DFT results

scandium(III) selenide(001) surface in Fddd, orthorhombic, 11.4-Å-thick slab
functional: DFT-HSE06
calculated band-gap energy: 2.02 eV
experiment: bulk Sc2Se3 (Fddd): band gap 2.13 eV

Sr$_2$MgBi$_2$(100) surface in Cmc2$_1$, orthorhombic, 9.7-Å-thick slab
functional: TM
calculated band-gap energy: 0.40 eV

Hf$_4$TiVN$_4$ in Cm, monoclinic
functional: DFT-HSE06
calculated band-gap energy: 0.00 eV

BaMgSnAs$_2$(100) surface in Cmc2$_1$, orthorhombic, 6.8-Å-thick slab
functional: DFT-HSE06
calculated band-gap energy: 0.00 eV

Cs$_2$LuAgF$_6$(110) surface in Fm-3m, cubic, 12.9-Å-thick slab
functional: DFT-r2SCAN
calculated band-gap energy: 2.99 eV

HfSb in P2$_1$3, cubic
functional: DFT-PBEsol
calculated band-gap energy: 0.00 eV

CsAgTeS$_3$(001) surface in P2$_1$/c, monoclinic, 4.1-Å-thick slab
functional: DFT-r2SCAN
calculated band-gap energy: 0.84 eV
experiment: bulk CsAgTeS3 (β-KAgTeS3 type): band gap 2.4 eV

Fe2Co3Ga in P-3m1, (10-10) surface, 3.4 Å film
functional: DFT-HSE06
calculated band-gap energy: 0.00 eV

Y$_3$Au$_2$Ag$_3$(10-10) surface in P-62m, hexagonal, 6.4-Å-thick slab
functional: DFT-r2SCAN
calculated band-gap energy: 0.00 eV

Ru$_2$CuAl$_3$(100) surface in P4/nmm, tetragonal, 6.3-Å-thick slab
functional: HSE12s
calculated band-gap energy: 0.00 eV

monoclinic Sn4Ge4SeSTe6 in No. 8
functional: HLE16
calculated band-gap energy: 0.93 eV

YbSb2O4Br in P4/mmm
functional: DFT-r2SCAN
remark: 4f levels left out
calculated band-gap energy: 0.00 eV

cadmium silicon phosphide chalcopyrite
functional: DFT-r2SCAN
calculated band-gap energy: 1.61 eV
experiment: band gap 2.1 eV (single crystal)

MnFeAl$_2$(110) surface in Fm-3m, cubic, 8.2-Å-thick slab
functional: DFT-HSE06
calculated band-gap energy: 0.00 eV

Ru$_2$Si, film with its surfaces parallel to the (010) planes, thickness ≈ 8 Å, Pd substituted for the outermost Ru
functional: DFT-HSE06
calculated band-gap energy: 0.00 eV

YIr$_4$Ga$_6$, film with its surfaces parallel to the (001) planes, approximately 9 Å thick, indexed in the unit cell of the ordered structure
functional: DFT-HSE06
calculated band-gap energy: 0.00 eV

SrAgBi in P6$_3$mc, hexagonal
functional: DFT-HSE06
calculated band-gap energy: 0.30 eV

WMoO6 in Pm
functional: rev-vdW-DF2
calculated band-gap energy: 1.36 eV

CrAu$_8$Ag$_2$(001) surface in P-1, triclinic, 22.7-Å-thick slab
functional: DFT-r2SCAN
remark: not the ground state
calculated band-gap energy: 0.00 eV

Ti$_5$Ru$_4$Ga(110) surface in P4/mmm, tetragonal, 8.7-Å-thick slab
functional: DFT-HSE06
calculated band-gap energy: 0.00 eV

Hf$_2$V$_2$C$_3$(001) surface in C2/m, monoclinic, 10.0-Å-thick slab
functional: DFT-PBEsol
calculated band-gap energy: 0.00 eV

B2 RhGa in Pm-3m, cubic
functional: PBEsol+DMFT
calculated band-gap energy: 0.00 eV

ThIrAl in P-62m, hexagonal
functional: r2SCAN+D3(BJ)
calculated band-gap energy: 0.00 eV

LaCrS$_3$(010) surface in Pnma, orthorhombic, 3.8-Å-thick slab
functional: DFT-HSE06
calculated band-gap energy: 1.00 eV